GeHf2O6 (#5), +3.6% biaxial strain in the (100) plane, other dimensions held by SevenNet-l3i5 (machine-learned potential) → strain energy 9.582 meV per atom, half-trace of the in-plane stress tensor (compression negative) 2.454 GPa
TiBiSc2O6 (#155), at 4 GPa by PBE → largest on-site spin moment 0.278 μ_B
NaSrTa2O6 (#65), -1% biaxial strain in the (001) plane by LDA → unit-cell parameter a 7.757 angstrom, b 7.780 angstrom, unit cell dimension c 4.005 angstrom, theoretical density 7.812 g/cm³, nearest-neighbor distance averaged over all atoms 2.096 angstrom, d_min(O–first shell) 1.974 angstrom
Co2AgPd (#10), no spin by PBE (remark: doubtful: it includes the strain energy of another functional's geometry) → E − E(FM start) 447.1 meV per Co atom
Tl9Sb2AsS9 (#156), +1% biaxial strain in the (11-20) plane by HSE06@PBE → calculated band-gap energy 2.14 eV
Co2CuAl (#187) by MACE-MPA-0 (machine-learned potential) → elastic constant C44 63.34 GPa, Poisson's ratio from the Hill-averaged bulk and shear moduli 0.309, longitudinal sound velocity vl (polycrystalline) 5.594 km/s, transverse elastic wave velocity in the polycrystal 2.942 km/s, Debye temperature ΘD from the average sound velocity 430.9 K
In4Se3S (P3m1) by PBEsol+D3 → CBM effective mass 0.08 m_e
GaNbO4 (#65), +0.5% biaxial strain in the (001) plane by PBEsol → calculated band-gap energy 1.52 eV